r2SCAN meta-GGA run on Y3Mg2Os in P4/mmm finished: shear modulus = 31 GPa, tensile modulus = 79 GPa
r2SCAN meta-GGA run on olivine Mg2GeO4 finished: shear modulus = 74 GPa, tensile modulus = 186 GPa [experimental value: shear modulus 72 GPa (olivine, single crystal, 298 K, isotropic average)]
r2SCAN meta-GGA run on CaGe2 in P-3m1 finished: shear modulus = 34 GPa, tensile modulus = 85 GPa
r2SCAN+rVV10 run on C-type Pm2O3 finished: shear modulus = 55 GPa, tensile modulus = 145 GPa
r2SCAN meta-GGA run on L12 AgAu3 finished: shear modulus = 23 GPa, tensile modulus = 66 GPa
r2SCAN meta-GGA run on Cu2ZrAl in P4/mmm finished: shear modulus = 48 GPa, tensile modulus = 126 GPa
r2SCAN meta-GGA run on CaMn4Al8 in I4/mmm finished: shear modulus = 68 GPa, tensile modulus = 160 GPa
r2SCAN meta-GGA run on Y2IrZn in P21/m finished: shear modulus = 24 GPa, tensile modulus = 66 GPa
r2SCAN+rVV10 run on Nd5GaTe4 in I4/m finished: shear modulus = 34 GPa, tensile modulus = 86 GPa
r2SCAN meta-GGA run on Dy3Cu3Sb4 in I-43d finished: shear modulus = 56 GPa, tensile modulus = 138 GPa
r2SCAN meta-GGA run on TaMo8 in I4/mmm finished: shear modulus = 124 GPa, tensile modulus = 322 GPa
r2SCAN+rVV10 run on Ga4SnSb2S in I-42m finished: shear modulus = 33 GPa, tensile modulus = 81 GPa
r2SCAN+U run on Sc2MoO6 in P321 finished: shear modulus = 71 GPa, tensile modulus = 187 GPa
r2SCAN+rVV10 run on ordered Bi2Te2.5Se0.5 in C2/m finished: shear modulus = 18 GPa, tensile modulus = 45 GPa
r2SCAN meta-GGA run on Sr2CuCoN2 in P42/mnm finished: shear modulus = 46 GPa, tensile modulus = 118 GPa
r2SCAN meta-GGA run on Co2VSi in Fm-3m finished: shear modulus = 110 GPa, tensile modulus = 287 GPa
r2SCAN meta-GGA run on FeZn in P4/mmm finished: shear modulus = 55 GPa, tensile modulus = 146 GPa
r2SCAN meta-GGA run on NiRhGe4 in P4/mmm finished: shear modulus = 31 GPa, tensile modulus = 87 GPa
r2SCAN meta-GGA run on Mn5ZnGa4 in P-1 finished: shear modulus = 58 GPa, tensile modulus = 145 GPa
r2SCAN+U run on Mn7(PO4)6 in P-1 finished: shear modulus = 33 GPa, tensile modulus = 86 GPa
r2SCAN meta-GGA run on ErCoAl3 in Pnma finished: shear modulus = 64 GPa, tensile modulus = 159 GPa
r2SCAN meta-GGA run on Zr2Ni2Cu in Immm finished: shear modulus = 50 GPa, tensile modulus = 135 GPa
r2SCAN meta-GGA run on Li3Ag6In in P21/m finished: shear modulus = 20 GPa, tensile modulus = 55 GPa
r2SCAN+rVV10 run on cubic ScN finished: shear modulus = 172 GPa, tensile modulus = 408 GPa